{"formula": "tetragonal ordered Cd₀.₅Hg₀.₅Te", "sg": "P4̄m2, #115", "case": "under uniaxial strain of +1% in the [100] direction", "xc": "revPBE", "remark": "doubtful: so small a gap may close between the k-points", "computed band gap Eg [eV]": 0.04}
{"formula": "cubic MoGe", "sg": "P2₁3, #198", "case": "(001)-plane biaxial strain: +2%, cell clamped out of plane", "xc": "PBEsol", "electronic density of states near the Fermi level (within about 0.2 eV) [states/eV per atom]": 0.768, "strain energy [meV/atom]": 17.58, "direction-averaged in-plane stress σip (positive for tension) [GPa]": 8.825}